- orthorhombic Rb<sub>5</sub>AlO<sub>4</sub> (Pca2<sub>1</sub>, orthorhombic): r²SCAN net magnetic moment 0.0 μB per atom
- LiYMgWN4 (Pc): PBEsol formation energy -1.1 eV per atom
- orthorhombic TiMo<sub>3</sub>N<sub>4</sub> (Fmm2, orthorhombic): Meep, on r2SCAN wire-grid transmittance at 365 nm 58 %
- Zr3RhIr2In3 (P-62m), (11-21) surface: r²SCAN surface energy 1.5 J/m²
- TaNb5InBi (Pmm2): PBEsol net magnetic moment 0.0 μB per atom
- rhombohedral Fe<sub>6</sub>WO<sub>12</sub> (R-3, rhombohedral): r²SCAN formation energy -1.8 eV per atom
- (NH4)2HfBr6 (Fm-3m), element: N, hole: whole: r²SCAN distance of the first peak above the first inflection 0.4 eV
- cubic Mn<sub>2</sub>ZrAl (Fm-3m, cubic): r²SCAN volume 16 Å³ per atom